Simulation summary

polar Pca2₁ phase of ZrO2 with 6.25 cat.% Gd and compensating vacancies on 1.56% of O sites, Zr30Gd2O63 SQS supercell, one configuration, matched to the polar phase's (001) plane at -1% biaxial strain, own lowest-energy orientation by r2SCAN+rVV10 => Bader charge of Gd (average) 2.21 e, Bader charge of Zr (average) 2.68 e, Bader charge of O (average) -1.35 e
gadolinium and titanium co-doped monoclinic HfO2 (P21/c) on 12.5% and 6.25% of cation sites respectively, with 3.12% of O sites vacant for charge compensation, stress-free, Hf26Gd4Ti2O62 SQS supercell, one configuration by r2SCAN+rVV10 => Bader charge of Gd (average) 2.20 e, Bader charge of Hf (average) 2.71 e, Bader charge of Ti (average) 2.32 e, Bader charge of O (average) -1.35 e
antipolar orthorhombic Pbca Hf0.5Zr0.5O2 with a gadolinium cation fraction of 12.5% and a compensating oxygen-vacancy concentration of 3.12% of O sites, stress-free, Hf14Zr14Gd4O62 SQS supercell, one configuration by r2SCAN+rVV10 => Bader charge of Gd (average) 2.21 e, Bader charge of Hf (average) 2.72 e, Bader charge of Zr (average) 2.68 e, Bader charge of O (average) -1.36 e
Gd/F co-substituted polar orthorhombic Hf0.5Zr0.5O2, Gd at 6.25% of the cation sublattice and F at 3.12% of the anion sublattice, stress-free, Hf15Zr15Gd2O62F2 SQS supercell, one configuration by r2SCAN+rVV10 => Bader charge of Gd (average) 2.23 e, Bader charge of Hf (average) 2.73 e, Bader charge of Zr (average) 2.69 e, Bader charge of O (average) -1.36 e, Bader charge of F (average) -0.82 e
Gd-doped monoclinic Hf0.5Zr0.5O2 (P21/c) with Gd on 18.8% of cation sites and charge-compensating vacancies on 4.69% of O sites, stress-free, Hf13Zr13Gd6O61 SQS supercell, one configuration by r2SCAN+rVV10 => Bader charge of Gd (average) 2.20 e, Bader charge of Hf (average) 2.72 e, Bader charge of Zr (average) 2.66 e, Bader charge of O (average) -1.36 e
polar Pca2₁ phase of HfO2 with 6.25 cat.% Gd and compensating vacancies on 1.56% of O sites, (111) layer biaxially strained by -2%, one Hf30Gd2O63 quasirandom cell, no configurational averaging by r2SCAN+rVV10 => Bader charge of Gd (average) 2.19 e, Bader charge of Hf (average) 2.72 e, Bader charge of O (average) -1.37 e
tetragonal (P42/nmc) ZrO2 with Gd on 6.25% of the cation sites, Ge on 3.12% of the cation sites and compensating vacancies on 1.56% of the O sites, stress-free, one quasi-random Zr29Gd2GeO63 cell by r2SCAN+rVV10 => Bader charge of Gd (average) 2.23 e, Bader charge of Zr (average) 2.69 e, Bader charge of Ge (average) 2.49 e, Bader charge of O (average) -1.35 e
tetragonal (P42/nmc) Hf0.5Zr0.5O2 with Gd on 6.25% of the cation sites and compensating vacancies on 1.56% of the O sites, clamped to the polar phase's (001) plane at -3% biaxial strain, in its own lowest orientation, one quasi-random Hf15Zr15Gd2O63 cell by r2SCAN+rVV10 => Bader charge of Gd (average) 2.21 e, Bader charge of Hf (average) 2.72 e, Bader charge of Zr (average) 2.70 e, Bader charge of O (average) -1.36 e
Pca2_1 ZrO2:(Gd,Ti) with 12.5% Gd and 6.25% Ti on the cation sublattice and 3.12% charge-compensating V_O on the O sublattice, stress-free, Zr26Gd4Ti2O62 SQS supercell, one configuration by r2SCAN+rVV10 (remark: the polar phase is strongly distorted) => Bader charge of Gd (average) 2.21 e, Bader charge of Zr (average) 2.68 e, Bader charge of Ti (average) 2.32 e, Bader charge of O (average) -1.34 e
tetragonal (P42/nmc) ZrO2 co-doped with Gd on 6.25% and Ga on 6.25% of the cation sites, with compensating vacancies on 3.12% of the O sites, stress-free, Zr28Gd2Ga2O62 SQS supercell, one configuration by r2SCAN+rVV10 => Bader charge of Gd (average) 2.23 e, Bader charge of Zr (average) 2.69 e, Bader charge of Ga (average) 1.99 e, Bader charge of O (average) -1.35 e
Gd,Nb co-doped antipolar orthorhombic Pbca ZrO2 with 6.25% Gd and 6.25% Nb on the cation sites, stress-free, Zr28Gd2Nb2O64 SQS supercell, one configuration by r2SCAN+rVV10 => Bader charge of Gd (average) 2.21 e, Bader charge of Zr (average) 2.69 e, Bader charge of Nb (average) 2.88 e, Bader charge of O (average) -1.33 e
HfO2:Gd,F (antipolar Pbca, Gd = 3.12% of cations, F = 1.56% of anions), stress-free, Hf31GdO63F SQS supercell, one configuration by r2SCAN+rVV10 => Bader charge of Gd (average) 2.22 e, Bader charge of Hf (average) 2.73 e, Bader charge of O (average) -1.37 e, Bader charge of F (average) -0.82 e
monoclinic (P21/c) ZrO2 with Gd on 12.5% of the cation sites, Si on 6.25% of the cation sites and compensating vacancies on 3.12% of the O sites, stress-free, one quasi-random Zr26Gd4Si2O62 cell by r2SCAN+rVV10 => Bader charge of Gd (average) 2.21 e, Bader charge of Zr (average) 2.68 e, Bader charge of Si (average) 3.30 e, Bader charge of O (average) -1.37 e
gadolinium and cerium co-doped monoclinic ZrO2 (P21/c) on 6.25% and 3.12% of cation sites respectively, with 1.56% of O sites vacant for charge compensation, stress-free, Zr29Gd2CeO63 SQS supercell, one configuration by r2SCAN+rVV10 => Bader charge of Gd (average) 2.20 e, Bader charge of Zr (average) 2.68 e, Bader charge of Ce (average) 2.38 e, Bader charge of O (average) -1.34 e
Gd/Si co-doped Hf0.5Zr0.5O2 (6.25/3.12 cat.%, antipolar o-phase, Pbca) with 1.56% of its O sites vacant for charge balance, stress-free, Zr15Hf14Gd2SiO63 SQS supercell, one configuration by r2SCAN+rVV10 => Bader charge of Gd (average) 2.21 e, Bader charge of Hf (average) 2.73 e, Bader charge of Zr (average) 2.68 e, Bader charge of Si (average) 3.30 e, Bader charge of O (average) -1.37 e
gadolinium and germanium co-doped monoclinic HfO2 (P21/c) on 12.5% and 6.25% of cation sites respectively, with 3.12% of O sites vacant for charge compensation, stress-free, Hf26Gd4Ge2O62 SQS supercell, one configuration by r2SCAN+rVV10 (remark: a more distorted form of the stress-free monoclinic phase is lower) => Bader charge of Gd (average) 2.20 e, Bader charge of Hf (average) 2.71 e, Bader charge of Ge (average) 2.55 e, Bader charge of O (average) -1.36 e
Gd/Ti co-doped Hf0.5Zr0.5O2 (12.5/6.25 cat.%, antipolar o-phase, Pbca) with 3.12% of its O sites vacant for charge balance, stress-free, Hf13Zr13Gd4Ti2O62 SQS supercell, one configuration by r2SCAN+rVV10 => Bader charge of Gd (average) 2.21 e, Bader charge of Hf (average) 2.72 e, Bader charge of Zr (average) 2.68 e, Bader charge of Ti (average) 2.30 e, Bader charge of O (average) -1.35 e
tetragonal (P42/nmc) ZrO2 with Gd on 6.25% of the cation sites and F on 3.12% of the anion sites, stress-free, one quasi-random Zr30Gd2O62F2 cell by r2SCAN+rVV10 => Bader charge of Gd (average) 2.23 e, Bader charge of Zr (average) 2.70 e, Bader charge of O (average) -1.35 e, Bader charge of F (average) -0.81 e
Gd/Ti co-doped ZrO2 (6.25/3.12 cat.%, antipolar o-phase, Pbca) with 1.56% of its O sites vacant for charge balance, stress-free, Zr29Gd2TiO63 SQS supercell, one configuration by r2SCAN+rVV10 => Bader charge of Gd (average) 2.21 e, Bader charge of Zr (average) 2.68 e, Bader charge of Ti (average) 2.34 e, Bader charge of O (average) -1.34 e
Gd-doped monoclinic HfO2 (P21/c) with Gd on 6.25% of cation sites and charge-compensating vacancies on 1.56% of O sites, stress-free, Hf30Gd2O63 SQS supercell, one configuration by r2SCAN+rVV10 => Bader charge of Gd (average) 2.20 e, Bader charge of Hf (average) 2.72 e, Bader charge of O (average) -1.36 e
tetragonal (P42/nmc) ZrO2 co-doped with Gd on 6.25% and Si on 3.12% of the cation sites, with compensating vacancies on 1.56% of the O sites, stress-free, Zr29Gd2SiO63 SQS supercell, one configuration by r2SCAN+rVV10 => Bader charge of Gd (average) 2.23 e, Bader charge of Zr (average) 2.69 e, Bader charge of Si (average) 3.31 e, Bader charge of O (average) -1.36 e
P42/nmc tetragonal HfO2, Gd on 12.5% of cation sites, compensating O vacancies on 3.12% of O sites, Hf28Gd4O62 SQS supercell, one configuration, matched to the polar phase's (111) plane at +2% biaxial strain, own lowest-energy orientation by r2SCAN+rVV10 (remark: the tetragonal cell is distorted, and is tetragonal only on average) => Bader charge of Gd (average) 2.23 e, Bader charge of Hf (average) 2.73 e, Bader charge of O (average) -1.38 e
monoclinic (P21/c) ZrO2 with Gd on 3.12% of the cation sites and F on 1.56% of the anion sites, stress-free, one quasi-random Zr31GdO63F cell by r2SCAN+rVV10 => Bader charge of Gd (average) 2.21 e, Bader charge of Zr (average) 2.68 e, Bader charge of O (average) -1.34 e, Bader charge of F (average) -0.81 e
Gd,Ta co-doped antipolar orthorhombic Pbca Hf0.5Zr0.5O2 with 6.25% Gd and 6.25% Ta on the cation sites, stress-free, Hf14Zr14Gd2Ta2O64 SQS supercell, one configuration by r2SCAN+rVV10 => Bader charge of Gd (average) 2.21 e, Bader charge of Hf (average) 2.73 e, Bader charge of Zr (average) 2.69 e, Bader charge of Ta (average) 3.04 e, Bader charge of O (average) -1.35 e
Pca2₁ HfO2 with Gd on 3.12% and Ta on 3.12% of the cation sites, stress-free, Hf30GdTaO64 SQS supercell, one configuration by r2SCAN+rVV10 => Bader charge of Gd (average) 2.21 e, Bader charge of Hf (average) 2.73 e, Bader charge of Ta (average) 3.04 e, Bader charge of O (average) -1.36 e
gadolinium and gallium co-doped monoclinic ZrO2 (P21/c) on 3.12% and 3.12% of cation sites respectively, with 1.56% of O sites vacant for charge compensation, stress-free, Zr30GdGaO63 SQS supercell, one configuration by r2SCAN+rVV10 => Bader charge of Gd (average) 2.20 e, Bader charge of Zr (average) 2.68 e, Bader charge of Ga (average) 1.99 e, Bader charge of O (average) -1.34 e
Gd,Nb co-doped antipolar orthorhombic Pbca HfO2 with 6.25% Gd and 6.25% Nb on the cation sites, stress-free, Hf28Gd2Nb2O64 SQS supercell, one configuration by r2SCAN+rVV10 => Bader charge of Gd (average) 2.21 e, Bader charge of Hf (average) 2.73 e, Bader charge of Nb (average) 2.89 e, Bader charge of O (average) -1.35 e
Pca2_1 ZrO2:(Gd,Sc) with 6.25% Gd and 6.25% Sc on the cation sublattice and 3.12% charge-compensating V_O on the O sublattice, stress-free, Zr28Gd2Sc2O62 SQS supercell, one configuration by r2SCAN+rVV10 (remark: a more distorted form of the stress-free polar phase is lower) => Bader charge of Gd (average) 2.20 e, Bader charge of Zr (average) 2.68 e, Bader charge of Sc (average) 2.12 e, Bader charge of O (average) -1.35 e
polar orthorhombic (Pca21) Hf0.5Zr0.5O2 with Gd on 6.25% of the cation sites and compensating vacancies on 1.56% of the O sites, stress-free, one quasi-random Hf15Zr15Gd2O63 cell by r2SCAN+rVV10 => Bader charge of Gd (average) 2.20 e, Bader charge of Hf (average) 2.73 e, Bader charge of Zr (average) 2.68 e, Bader charge of O (average) -1.36 e
monoclinic (P21/c) Hf0.5Zr0.5O2 with Gd on 12.5% of the cation sites and compensating vacancies on 3.12% of the O sites, clamped to the polar phase's (111) plane at +2% biaxial strain, in its own lowest orientation, one quasi-random Hf14Zr14Gd4O62 cell by r2SCAN+rVV10 => Bader charge of Gd (average) 2.20 e, Bader charge of Hf (average) 2.71 e, Bader charge of Zr (average) 2.67 e, Bader charge of O (average) -1.36 e